[r2SCAN with semicore states] amorphous indium gallium zinc oxide with an atomic ratio of In:Ga:Zn = 5:1:6, Zn atom (bonded to 5 O at 2.02 to 2.13 Å), quenched, defect-free, sample ID 7 (remark: such values missed their lab check; a learned potential made the glass): electric quadrupole interaction constant C_Q(⁶⁷Zn) = 24.5 MHz
[HSE06 on r2SCAN geometries] amorphous In-Zn oxide (In:Zn = 1:1), Zn atom (bonded to 4 O; 3.75 Å from the defect) at interstitial H (charge -1; as H on metal; nearest metals Zn at 1.6 Å, In at 1.9 Å, Zn at 2.2 Å, In at 3.2 Å and In at 3.2 Å) (remark: such values missed their lab check; a learned potential made the glass; usually not the lowest form at this charge): electric quadrupole interaction constant C_Q(⁶⁷Zn) = 36.0 MHz
[LAK on r2SCAN geometries] amorphous gallium zinc oxide with an atomic Ga:Zn ratio of 1:2, Zn atom (bonded to 4 O; 2.99 Å from the defect) at an O vacancy (charge +2; the missing O was bonded to 1 Ga and 2 Zn; nearest metals Zn at 2.4 Å, Ga at 2.4 Å, Zn at 3.0 Å, Zn at 3.2 Å and Zn at 3.5 Å) (remark: such values missed their lab check; a learned potential made the glass): electric quadrupole interaction constant C_Q(⁶⁷Zn) = 35.1 MHz
[r²SCAN] amorphous indium zinc oxide with an atomic In:Zn ratio of 1:5, Zn atom (bonded to 4 O; 3.58 Å from the defect) at an O vacancy (charge +2; the missing O was bonded to 4 Zn; nearest metals Zn at 1.9 Å, Zn at 2.0 Å, Zn at 2.1 Å, Zn at 2.9 Å and Zn at 3.3 Å) (remark: such values missed their lab check; a learned potential made the glass): electric quadrupole interaction constant C_Q(⁶⁷Zn) = -18.7 MHz, EFG asymmetry parameter η = 0.67
[HSE06 on r2SCAN geometries] amorphous indium zinc oxide with an atomic In:Zn ratio of 1:2, Zn atom (bonded to 4 O; 3.77 Å from the defect) at an O vacancy (charge +2; the missing O was bonded to 3 Zn; nearest metals Zn at 2.1 Å, Zn at 2.2 Å, Zn at 2.8 Å, Zn at 2.8 Å and Zn at 3.2 Å) (remark: such values missed their lab check; a learned potential made the glass; the sign means little, as η is near 1): electric quadrupole interaction constant C_Q(⁶⁷Zn) = -14.1 MHz
[LAK on r2SCAN geometries] amorphous Ga-Zn oxide (Ga:Zn = 1:5), Zn atom (bonded to 4 O; 3.26 Å from the defect) at an O vacancy holding two H (charge 0; as two H on metals; the missing O was bonded to 4 Zn; nearest metals Zn at 1.6 Å, Zn at 2.1 Å, Zn at 2.1 Å, Zn at 2.7 Å and Zn at 3.5 Å) (remark: such values missed their lab check; a learned potential made the glass; includes a lasting rearrangement of the glass; the sign means little, as η is near 1): electric quadrupole interaction constant C_Q(⁶⁷Zn) = -12.7 MHz
[r²SCAN] amorphous indium zinc oxide with an atomic In:Zn ratio of 1:3, Zn atom (bonded to 4 O; 3.08 Å from the defect) at interstitial H (charge +1; as a hydroxyl; nearest metals Zn at 2.3 Å, Zn at 2.5 Å, In at 2.8 Å, In at 2.8 Å and In at 3.0 Å) (remark: such values missed their lab check; a learned potential made the glass; includes a lasting rearrangement of the glass; the sign means little, as η is near 1): electric quadrupole interaction constant C_Q(⁶⁷Zn) = 34.8 MHz, EFG asymmetry parameter η = 0.95
[LAK on r2SCAN geometries] amorphous gallium zinc oxide with an atomic Ga:Zn ratio of 1:1, Zn atom (bonded to 4 O; 3.06 Å from the defect) at interstitial H (charge +1; as a hydroxyl; nearest metals Ga at 2.4 Å, Zn at 2.4 Å, Ga at 3.0 Å, Zn at 3.1 Å and Zn at 3.5 Å) (remark: such values missed their lab check; a learned potential made the glass): electric quadrupole interaction constant C_Q(⁶⁷Zn) = 38.0 MHz
[r²SCAN] amorphous indium gallium zinc oxide with an atomic ratio of In:Ga:Zn = 1:1:4, Zn atom (bonded to 5 O; 3.73 Å from the defect) at an O vacancy with one H 2.1 Å away (charge -1; as H on metal; the missing O was bonded to 1 Ga and 2 Zn; the metals nearest to the vacant site are Ga at 1.5 Å, Zn at 1.6 Å, Zn at 1.9 Å, Ga at 3.3 Å and Zn at 3.4 Å) (remark: such values missed their lab check; a learned potential made the glass; it may ionize in a larger cell; metals trap two of the electrons, and in HSE06 such forms are almost never as stable as charge +1): electric quadrupole interaction constant C_Q(⁶⁷Zn) = 17.2 MHz, EFG asymmetry parameter η = 0.65
[HSE06 on r2SCAN geometries] amorphous indium gallium zinc oxide with an atomic ratio of In:Ga:Zn = 4:2:3, Zn atom (bonded to 5 O; 2.59 Å from the defect) at an O vacancy with one H 3.5 Å away (charge -1; as H on metal; the missing O was bonded to 3 In and 1 Zn; the metals nearest to the vacant site are In at 1.9 Å, In at 2.2 Å, In at 2.2 Å, In at 2.4 Å and Zn at 2.9 Å) (remark: such values missed their lab check; a learned potential made the glass; it may ionize in a larger cell; metals trap two of the electrons, and in HSE06 such forms are almost never as stable as charge +1): electric quadrupole interaction constant C_Q(⁶⁷Zn) = 14.2 MHz
[HSE06 on r2SCAN geometries] amorphous indium gallium zinc oxide with an atomic ratio of In:Ga:Zn = 1:1:2, Zn atom (bonded to 4 O; to 5 O without the defect; 2.43 Å from the defect) at an O vacancy (charge +2; the missing O was bonded to 1 Ga and 3 Zn; nearest metals Zn at 1.7 Å, Zn at 2.4 Å, Ga at 2.4 Å, Zn at 3.0 Å and Ga at 3.3 Å) (remark: such values missed their lab check; a learned potential made the glass; includes a lasting rearrangement of the glass): electric quadrupole interaction constant C_Q(⁶⁷Zn) = -22.1 MHz
[r²SCAN] a-InGaZnO₄, Zn atom (neighbours O at 1.94, 2.01 and 2.04 Å; H at 1.68 Å; nearest metal In at 2.94 Å; 1.68 Å from the defect) at an O vacancy holding one H (charge -1; as H on metal; the missing O was bonded to 3 In and 1 Zn; nearest metals In at 1.7 Å, Zn at 1.7 Å, In at 2.1 Å, In at 2.5 Å and Ga at 3.6 Å) (remark: such values missed their lab check; a learned potential made the glass; it may ionize in a larger cell; metals trap two of the electrons, and in HSE06 such forms are almost never as stable as charge +1): electric quadrupole interaction constant C_Q(⁶⁷Zn) = 12.8 MHz, EFG asymmetry parameter η = 0.54
[r²SCAN] amorphous gallium zinc oxide with an atomic Ga:Zn ratio of 2:1, Zn atom (bonded to 4 O; 3.64 Å from the defect) at interstitial H (charge -1; as H on metal; nearest metals Ga at 1.5 Å, Ga at 2.6 Å, Ga at 2.8 Å, Ga at 3.1 Å and Zn at 3.1 Å) (remark: such values missed their lab check; a learned potential made the glass; usually not the lowest form at this charge; includes a lasting rearrangement of the glass): electric quadrupole interaction constant C_Q(⁶⁷Zn) = 11.5 MHz, EFG asymmetry parameter η = 0.28
[HSE06 on r2SCAN geometries] amorphous indium gallium zinc oxide with an atomic ratio of In:Ga:Zn = 2:3:1, Zn atom (bonded to 4 O; 2.91 Å from the defect) at an O vacancy holding one H (charge -1; as H on metal; the missing O was bonded to 2 In and 1 Ga; nearest metals In at 1.6 Å, Ga at 2.4 Å, In at 2.4 Å, Ga at 2.8 Å and Zn at 3.1 Å) (remark: such values missed their lab check; a learned potential made the glass; metals trap two of the electrons, and in HSE06 such forms are almost never as stable as charge +1): electric quadrupole interaction constant C_Q(⁶⁷Zn) = 11.5 MHz
[LAK on r2SCAN geometries] amorphous indium zinc oxide with an atomic In:Zn ratio of 5:1, Zn atom (bonded to 4 O; 3.70 Å from the defect) at an O vacancy holding one H (charge +1; as H on metal; the missing O was bonded to 4 In; nearest metals In at 2.0 Å, In at 2.4 Å, In at 2.4 Å, In at 2.9 Å and In at 3.4 Å) (remark: such values missed their lab check; a learned potential made the glass): electric quadrupole interaction constant C_Q(⁶⁷Zn) = 26.1 MHz
[r2SCAN with semicore states] amorphous In-Zn oxide (In:Zn = 2:1), Zn atom (bonded to 4 O at 1.92 to 2.04 Å), defect-free, quenched sample 5 (remark: such values missed their lab check; a learned potential made the glass): electric quadrupole interaction constant C_Q(⁶⁷Zn) = 18.7 MHz